DFT results

clean Nb(110) surface after uptake of 3.3 H atoms/nm², simulation cell with a 0.92 nm² cross-section parallel to the surface / r²SCAN+rVV10 / mean Bader charge of added H bonded to 3 Nb: -0.61 e / mean H-Nb bond length for added H bonded to 3 Nb: 2.040 Å
nickel monosilicide (Pnma), off-center C_Ni paired with off-center N_Ni, structure type: MnP, supercell size: 96 sites / r2SCAN (remark: the two sharing one site, which wasn't tried, may be lower) / C–N separation in the most stable configuration found: 2.80 Å
NiCl adsorbed on Ni-terminated δ-Ni2Si(100) (axes b < a < c) precovered with 3.8 N(CH3)2 per nm², 1.05 nm² cell / optB88-vdW//rev-vdW-DF2 (remark: the same calculation in rev-vdW-DF2 missed its lab check on clean surfaces; the layer rearranges into a higher form than its reference, and a lower one may exist) / formation energy E_f with respect to solid nickel and gaseous HCl and H2: -1.27 eV / change in adsorbate binding energy from the clean surface (positive = weakened, negative = strengthened): 0.06 eV
hydrogen interstitial close to the amorphous ZrO2/amorphous Al2O3 interface, distance to interface 2 = 1.4 Å, in a-Al2O3, CN(O) = 1 at q = +1, CN(Zr) = 1 at q = -1 / r2SCAN (remark: one site in one model; includes a wider rearrangement of the stack; the H stays a proton, with its electrons on the stack's own atoms; its depth differs with its charge; the same calculation in HSE06 missed its lab check) / spacing of the (q/q−1) and (q+1/q) charge transition levels, U_eff = ε(q/q−1) − ε(q+1/q), at q = 0: -1.57 eV